Computed values

bare molybdenum(110), reaction Ti(NMe2)4 → Ti(NMe2)3* + NMe2* (Ti(NMe2)4 = tetrakis(dimethylamido)titanium), A = 1.12 nm², P = 10 Pa by transition-state theory on rev-vdW-DF2//r2SCAN+rVV10 (remark: this method missed its lab check on sticking probabilities; the product can fall back, so it assumes a further step that takes 1 s; with estimated vibrations) -> log10 of the site-normalised net rate (s⁻¹) at 150 °C, parallel reactions not considered -3.5, log10 of the site-normalised net rate (s⁻¹) at 250 °C, parallel reactions not considered -2.9, log10 of the site-normalised net rate (s⁻¹) at 350 °C, parallel reactions not considered -2.5, log10 of the site-normalised net rate (s⁻¹) at 450 °C, parallel reactions not considered -2.2
amorphous SiO2 with 4.1 OH per nm², reaction O-H* + Ru(EtCp)2 → O-Ru(EtCp)* + EtCpH (Ru(EtCp)2 = bis(ethylcyclopentadienyl)ruthenium) at a full inhibitor layer of HCOOH (bound by HCOOH + OH* → CHO2* + H2O; 4.1 per nm²), less one molecule per cell,, 1.45 nm² cell, gas at 10 Pa by transition-state theory on rev-vdW-DF2//r2SCAN+rVV10 (remark: not checked against measurements; from a constrained structure, not a true saddle; one patch of a glass that a learned potential made; the slab has a lower form; with estimated vibrations) -> log10 of the site-normalised net rate (s⁻¹) at 150 °C, parallel reactions not considered -28.8, log10 of the site-normalised net rate (s⁻¹) at 250 °C, parallel reactions not considered -24.0, log10 of the site-normalised net rate (s⁻¹) at 350 °C, parallel reactions not considered -20.6
clean (100) surface of TiN, reaction Ru(EtCp)(dmpd) → Ru(EtCp)* + dmpd* (Ru(EtCp)(dmpd) = (2,4-dimethylpentadienyl)(ethylcyclopentadienyl)ruthenium) at a full inhibitor layer of butylphosphonic acid (bound by BuPO3H2 → PC4H10O3* + ½ H2; 5.6 per nm²), less one molecule per cell,, A = 1.78 nm², P = 10 Pa by transition-state theory on r2SCAN+rVV10 (remark: not checked against measurements; a surface atom is drawn up, over an unknown barrier; from a constrained structure, not a true saddle; its electronic state is in doubt; the final products' energy is unknown; with estimated vibrations) -> log10 of the site-normalised net rate (s⁻¹) at 150 °C, parallel reactions not considered -88.6, log10 of the site-normalised net rate (s⁻¹) at 250 °C, parallel reactions not considered -71.9, log10 of the site-normalised net rate (s⁻¹) at 350 °C, parallel reactions not considered -60.6
amorphous Al<sub>2</sub>O<sub>3</sub> with 7.2×10¹⁴ OH/cm², reaction [C6H6N]* + W(CO)6 → [C6H6N]W(CO)5* + CO at a full inhibitor layer of aniline (bound by aniline + OH* → C6H6N* + H2O; 4.5 per nm²), A = 1.11 nm², P = 10 Pa by transition-state theory on ωB97M-V//r2SCAN+rVV10 (remark: not checked against measurements; a structure isn't fully relaxed; from a constrained structure, not a true saddle; one patch of a glass that a learned potential made; the final products' energy is unknown; the slab has a lower form; with estimated vibrations) -> log10 of the site-normalised net rate (s⁻¹) at 150 °C, parallel reactions not considered -54.8, log10 of the site-normalised net rate (s⁻¹) at 250 °C, parallel reactions not considered -44.5, log10 of the site-normalised net rate (s⁻¹) at 350 °C, parallel reactions not considered -37.4
bare ruthenium(0001), reaction HfCp(NMe2)3 → C11H22HfN3* + H* (by C-H scission; HfCp(NMe2)3 = (cyclopentadienyl)tris(dimethylamido)hafnium) at a full inhibitor layer of butanal (bound by butanal → C4H7O* + ½ H2; 3.8 per nm²), A = 1.57 nm², P = 10 Pa by transition-state theory on optB88-vdW//r2SCAN+rVV10 (remark: not checked against measurements; a product has no bond to the surface, and might desorb; an unconfirmed saddle; assumes that the H is carried off; with estimated vibrations) -> log10 of the site-normalised net rate (s⁻¹) at 150 °C, parallel reactions not considered -7.7, log10 of the site-normalised net rate (s⁻¹) at 250 °C, parallel reactions not considered -7.6, log10 of the site-normalised net rate (s⁻¹) at 350 °C, parallel reactions not considered -7.4
bare tungsten(110), reaction [C7H5O]* + HfCp(NMe2)3 → NMe2* + [C7H5O]Hf(C5H5)(NMe2)2* (HfCp(NMe2)3 = (cyclopentadienyl)tris(dimethylamido)hafnium) at a full inhibitor layer of benzaldehyde (bound by benzaldehyde → C7H5O* + ½ H2; 2.0 per nm²), A = 1.48 nm², P = 10 Pa by transition-state theory on optB88-vdW//r2SCAN+rVV10 (remark: not checked against measurements; with estimated vibrations) -> log10 of the site-normalised net rate (s⁻¹) at 150 °C, parallel reactions not considered -15.5, log10 of the site-normalised net rate (s⁻¹) at 250 °C, parallel reactions not considered -13.9, log10 of the site-normalised net rate (s⁻¹) at 350 °C, parallel reactions not considered -12.8
OH-terminated a-MoO<sub>3</sub> (4.1 OH/nm²) as a model for molybdenum native oxide, reaction MoO2Cl2 → MoO2Cl* + Cl*, A = 1.46 nm², P = 10 Pa by transition-state theory on ωB97M-V//r2SCAN+rVV10 (remark: r2SCAN+rVV10 missed its lab check on sticking probabilities; a lower path may exist; from a constrained structure, not a true saddle; one patch of a glass that a learned potential made; the product can fall back, so it assumes a further step that takes 1 s; the product isn't quite the equation's; with estimated vibrations) -> log10 of the site-normalised net rate (s⁻¹) at 150 °C, parallel reactions not considered -10.1, log10 of the site-normalised net rate (s⁻¹) at 250 °C, parallel reactions not considered -10.8, log10 of the site-normalised net rate (s⁻¹) at 350 °C, parallel reactions not considered -11.2, log10 of the site-normalised net rate (s⁻¹) at 450 °C, parallel reactions not considered -11.5
amorphous HfO<sub>2</sub> with 6.7×10¹⁴ OH/cm², reaction O-H* + Hf(NMe2)4 → O-Hf(NMe2)3* + HNMe2 (Hf(NMe2)4 = tetrakis(dimethylamido)hafnium) at a full inhibitor layer of butanethiol (bound by BuSH + OH* → C4H9S* + H2O; 3.3 per nm²), less one molecule per cell,, A = 1.19 nm², P = 10 Pa by transition-state theory on r2SCAN+rVV10 (remark: not checked against measurements; an unconfirmed saddle; one patch of a glass that a learned potential made; the separated products may be too high; with estimated vibrations) -> log10 of the site-normalised net rate (s⁻¹) at 150 °C, parallel reactions not considered 4.1, log10 of the site-normalised net rate (s⁻¹) at 250 °C, parallel reactions not considered 3.9, log10 of the site-normalised net rate (s⁻¹) at 350 °C, parallel reactions not considered 2.6
amorphous Si3N4 with 4.3 NH2 and 4.3 NH per nm², carrying the product of Mo(PhEt)2 → Mo(PhEt)* + PhEt, reaction Mo(PhEt)* + H2 → Mo(H2)* + PhEt (with further changes of bonds, with the co-reactant's H-H bond parted), A = 1.16 nm², P = 10 Pa by transition-state theory on HSE06-D3(BJ)//r2SCAN+rVV10 (remark: not checked against measurements; a lower path may exist; its edge-sharing tetrahedra may be unusually reactive; one patch of a glass that a learned potential made; other bonds change too; the precursor's own reaction is doubtful; the saddle covers only part of the step; the slab has a lower form) -> log10 of the site-normalised net rate (s⁻¹) at 150 °C, parallel reactions not considered -15.5, log10 of the site-normalised net rate (s⁻¹) at 250 °C, parallel reactions not considered -11.9, log10 of the site-normalised net rate (s⁻¹) at 350 °C, parallel reactions not considered -9.4, log10 of the site-normalised net rate (s⁻¹) at 450 °C, parallel reactions not considered -7.6
model native oxide of Cu: Cu<sub>2</sub>O(100), bridging OH coverage 5.6 per nm², reaction Ru(EtCp)2 → C14H17Ru* + H* (by C-H scission, and then H2O leaves to the gas; Ru(EtCp)2 = bis(ethylcyclopentadienyl)ruthenium) at a full inhibitor layer of acetylacetone (enol) (bound by Hacac + OH* → C5H7O2* + H2O; 2.8 per nm²), A = 1.43 nm², P = 10 Pa by transition-state theory on HSE06-D3(BJ)//r2SCAN+rVV10 (remark: not checked against measurements; the product can fall back, so it assumes a further step that takes 1 s; with estimated vibrations) -> log10 of the site-normalised net rate (s⁻¹) at 150 °C, parallel reactions not considered -34.9, log10 of the site-normalised net rate (s⁻¹) at 250 °C, parallel reactions not considered -29.3, log10 of the site-normalised net rate (s⁻¹) at 350 °C, parallel reactions not considered -24.2
amorphous TiO<sub>2</sub> with 4.1×10¹⁴ OH/cm², reaction [C2H3O2]* + Ru(tmm)(CO)3 → [C2H3O2]Ru(tmm)(CO)2* + CO (Ru(tmm)(CO)3 = tricarbonyl(trimethylenemethane)ruthenium) at a full inhibitor layer of acetic acid (bound by AcOH + OH* → C2H3O2* + H2O; 4.1 per nm²), A = 1.46 nm², P = 10 Pa by transition-state theory on ωB97M-V//r2SCAN+rVV10 (remark: not checked against measurements; an unconfirmed saddle; its electronic state is in doubt; one patch of a glass that a learned potential made; with estimated vibrations) -> log10 of the site-normalised net rate (s⁻¹) at 150 °C, parallel reactions not considered -12.9, log10 of the site-normalised net rate (s⁻¹) at 250 °C, parallel reactions not considered -10.6, log10 of the site-normalised net rate (s⁻¹) at 350 °C, parallel reactions not considered -9.0
bare copper(111), reaction Hf(NEtMe)4 → Hf(NEtMe)3* + NEtMe* (Hf(NEtMe)4 = tetrakis(ethylmethylamido)hafnium) at a full inhibitor layer of ethanol (bound by EtOH → C2H5O* + ½ H2; 4.7 per nm²), A = 1.48 nm², P = 10 Pa by transition-state theory on rev-vdW-DF2//r2SCAN+rVV10 (remark: not checked against measurements; a product has no bond to the surface, and might desorb; from a constrained structure, not a true saddle; includes a rearrangement of the surface; the inhibitors move aside, over an unknown barrier; with estimated vibrations) -> log10 of the site-normalised net rate (s⁻¹) at 150 °C, parallel reactions not considered -12.6, log10 of the site-normalised net rate (s⁻¹) at 250 °C, parallel reactions not considered -11.3, log10 of the site-normalised net rate (s⁻¹) at 350 °C, parallel reactions not considered -11.0
amorphous WO3 with 4.1 OH per nm² (a model of tungsten's native oxide), reaction O-H* + Ru(C6H6)(chd) → O-Ru(chd)(C6H6·H)* (Ru(C6H6)(chd) = (benzene)(1,3-cyclohexadiene)ruthenium), 1.46 nm² cell, gas at 10 Pa by transition-state theory on optB88-vdW//r2SCAN+rVV10 (remark: r2SCAN+rVV10 missed its lab check on sticking probabilities; a lower path may exist; one patch of a glass that a learned potential made; the product can fall back, so it assumes a further step that takes 1 s; with estimated vibrations) -> log10 of the site-normalised net rate (s⁻¹) at 150 °C, parallel reactions not considered -4.4, log10 of the site-normalised net rate (s⁻¹) at 250 °C, parallel reactions not considered -6.6, log10 of the site-normalised net rate (s⁻¹) at 350 °C, parallel reactions not considered -8.0, log10 of the site-normalised net rate (s⁻¹) at 450 °C, parallel reactions not considered -9.0
bare platinum(111), reaction MoO2Cl2 → MoO2Cl* + Cl* at a full inhibitor layer of bis(dimethylamino)dimethylsilane (bound by SiMe2(NMe2)2 → SiC6H17N2* + ½ H2; 1.2 per nm²), A = 1.67 nm², P = 10 Pa by transition-state theory on optB88-vdW//r2SCAN+rVV10 (remark: not checked against measurements; from a constrained structure, not a true saddle; the product can fall back, so it assumes a further step that takes 1 s; with estimated vibrations) -> log10 of the site-normalised net rate (s⁻¹) at 250 °C, parallel reactions not considered 4.2, log10 of the site-normalised net rate (s⁻¹) at 400 °C, parallel reactions not considered 2.0, log10 of the site-normalised net rate (s⁻¹) at 550 °C, parallel reactions not considered -0.7
AlN(0001), with NH2 on three in four of the top Al atoms and NH3 on the rest, carrying the product of Mo(CO)6 → Mo(CO)5* + CO, reaction Mo(CO)5* + H2 → Mo(CO)5(H2) (which leaves the surface), A = 1.00 nm², P = 10 Pa by transition-state theory on optB88-vdW//r2SCAN+rVV10 (remark: not checked against measurements; the polar slab has an unscreened field) -> log10 of the site-normalised net rate (s⁻¹) at 150 °C, parallel reactions not considered -6.0, log10 of the site-normalised net rate (s⁻¹) at 250 °C, parallel reactions not considered -4.0, log10 of the site-normalised net rate (s⁻¹) at 350 °C, parallel reactions not considered -2.6, log10 of the site-normalised net rate (s⁻¹) at 450 °C, parallel reactions not considered -1.6